With DFT-HSE06, we obtain for La2NiZnC (P4/mmm, No. 123) a lowest ω_opt(Γ) (< 0 if imaginary) of 34.42 1/cm.

With DFT-r2SCAN, we obtain for Ag2ZnPbTe4 (I-42m, No. 121) an electronic density of states near the Fermi level (within about 0.2 eV) of 0.308 states/eV per atom.

With DFT-PBEsol, we obtain for ScHfPtPd (F-43m, No. 216) a K_0 of 160 GPa.

Calculations on MgSnN2 (I-42d, No. 122) with DFT-r2SCAN yield a mass density of 5.094 g/cm3, an avg. NN distance r_NN of 2.080 Å, a lattice parameter a of 4.828 Å, a length of lattice vector c of 9.569 Å and an average of the 4 shortest interatomic distances from the N site of 2.084 Å.